compound, space group, functional, result
Zn14Co3Gd2, "R-3m, #166", r²SCAN, stiffness coefficient c11 184 GPa; stiffness coefficient c12 70.1 GPa; stiffness coefficient c13 52.8 GPa; stiffness coefficient c33 194 GPa; stiffness coefficient c44 48.5 GPa; stiffness coefficient c14 5.0 GPa
ZnRh3Y2, "R-3m, #166", r²SCAN, average Bader volume per Y atom 15.0 Å³; average Bader volume per Rh atom 20.7 Å³; average Bader volume per Zn atom 13.5 Å³
BeTh2SiC, "P21/m, #11", r²SCAN, "L* value 72; CIELAB a* 2; b* 4; CIE 1976 a,b chroma 4"
Ni2PrAs2, "P4/nmm, #129", r²SCAN, Im ε_inter at ħω = 0.5 eV 58; Im ε_inter at ħω = 0.75 eV 49; Im ε_inter at ħω = 1 eV 31; Im ε_inter at ħω = 1.25 eV 21; Im ε_inter at ħω = 1.5 eV 16; Im ε_inter at ħω = 2 eV 17
maricite NiNaPO4, -, r2SCAN+U, net spin moment 0.00 μ_B/atom
Pd2Ca2Si, "Fdd2, #43", r²SCAN, "L* value 79; CIELAB a* 0.00; b* 8; CIE 1976 a,b chroma 8"
AlNi9Sb2, "P4/mmm, #123", r²SCAN, σ_abs/V for a small spherical nanoparticle in water at λ = 400–700 nm 20 μm²/μm³; σ_abs/V for a small spherical nanoparticle in water at λ = 700–1350 nm 2.9 μm²/μm³
ZnAu4Sc5, "P4/mmm, #123", r²SCAN, Sc 3d orbital occupancy per atom 1.9; mean energy of the filled scandium 3d states measured from the Fermi level -2.28 eV; Au 5d orbital occupancy per atom 9.6; mean energy of the filled gold 5d states measured from the Fermi level -5.25 eV; Zn 3d orbital occupancy per atom 9.9; mean energy of the filled zinc 3d states measured from the Fermi level -7.31 eV
RuCdKCl6, "P312, #149", r2SCAN+rVV10, K 3p orbital occupancy per atom 6.0; barycentre of the filled part of the K 3p band referenced to the valence band edge Ev -12.80 eV; Cd 4d orbital occupancy per atom 10; barycentre of the filled part of the Cd 4d band referenced to the valence band edge Ev -7.97 eV; Ru 4d orbital occupancy per atom 6.5; barycentre of the filled part of the Ru 4d band referenced to the valence band edge Ev -2.31 eV
Cu2DyTbO2Se2, "P4mm, #99", r²SCAN, first-neighbor distance r(Dy–O) 2.23 angstrom; first-neighbor distance r(Tb–O) 2.25 angstrom; first-neighbor distance r(Cu–Se) 2.50 angstrom
MoK2S4, "Pnma, #62", r2SCAN+rVV10, effective mass of electrons 1.00 m₀
Rb2NiPt2S4, Fmmm, r2SCAN+rVV10, energy separation between the two highest valence bands 0.30 eV
UTl2KBr8, "P2/m, #10", r2SCAN+rVV10, electron effective mass along [001] 23 m₀
In5CuSe8, "C2, #5", r2SCAN+rVV10, mean Bader effective charge QB of Cu 0.41 e; mean Bader effective charge QB of In 1.10 e; mean Bader effective charge QB of Se -0.74 e
hexagonal BiPO4, P3121, r2SCAN+SOC, energy separation of the spin-split valence bands 4 meV; valence-band spin-splitting strength αv 0.12 eV Å; spin-orbit-induced spin splitting in the conduction band 0.00 meV
δ-ZrH2, Fm-3m, r²SCAN, "ħω_p (intraband, unscreened) 3.25 eV; position of the lowest plasmon resonance 10.92 eV; plasmonic FOM (−Re ε/Im ε) at 633 nm 0.09; solar absorptance at zero transmittance 46 %; luminous transmittance T_lum for a 10 nm thin film 28 %; mean interband ε″ (800–2500 nm) 29"
Au2ScGdGe2, "P3m1, #156", r²SCAN, enthalpy of formation -0.83 eV/atom
SnGa2MgAs4, "I-42m, #121", r2SCAN+rVV10, energy separation between the two highest valence bands 0.00 eV
Pb5Sc6, "Ibam, #72", r²SCAN, Im ε_inter at ħω = 3 eV 14; Im ε_inter at ħω = 5 eV 10
Fe6Hf5Sc, "Immm, #71", r²SCAN, Drude plasma frequency 3.97 eV; Fermi velocity vF (rms) 6.96 ×10⁵ m/s; ρλ 21.9 ×10⁻¹⁶ Ω m²; minimum plasma frequency 3.78 eV; Drude plasma energy (maximum over directions) 4.07 eV; ρλ along the most favorable axis 20.6 ×10⁻¹⁶ Ω m²
PaLaSr2O6, "P21/c, #14", r²SCAN, La 5d orbital occupancy per atom 1.2; barycentre of the filled part of the La 5d band referenced to the valence band edge Ev -2.02 eV; La 4f orbital occupancy per atom 0.3; barycentre of the filled part of the La 4f band referenced to the valence band edge Ev -1.04 eV; Pa 6d orbital occupancy per atom 1.7; barycentre of the filled part of the Pa 6d band referenced to the valence band edge Ev -2.49 eV
AlPt6Ni2, "C2/m, #12", r²SCAN, average Bader volume per Ni atom 10.1 Å³; average Bader volume per Pt atom 17.1 Å³; average Bader volume per Al atom 4.8 Å³
In2AuS, "R-3m, #166", r²SCAN, first-neighbor distance r(In–S) 2.80 angstrom; first-neighbor distance r(Au–In) 2.83 angstrom
ZnMn4Mo, "F-43m, #216", r²SCAN, reflectivity at 450 nm 59 %; reflectivity at 550 nm 64 %; reflectivity at 633 nm 65 %; reflectivity at 650 nm 64 %